Computed values

| Compound | System | Theory | Remark | Franck–Condon (vertical) charge transition level, 0 → -1, above the Si0.5Ge0.5 valence band edge [eV] | Reorganization energy in the final charge state, q = 0 → -1 [eV] | Franck–Condon (vertical) charge transition level, -1 → 0, above the Si0.5Ge0.5 valence band edge [eV] | Reorganization energy in the final charge state, q = -1 → 0 [eV] | Mass-weighted displacement ΔQ between charge states 0 and -1 [amu^½ Å] |
|---|---|---|---|---|---|---|---|---|
| Si vacancy near the relaxed Si0.5Ge0.5(001)/SiO2 interface | 8.9 angstroms inside the Si0.5Ge0.5 from interface 2, at a site with 2 Ge and 2 Si bonds | HSE06 | one site in one model; not converged with the cell's size; this method missed its lab check | 0.47 | 0.21 | 0.08 | 0.19 | 7.1 |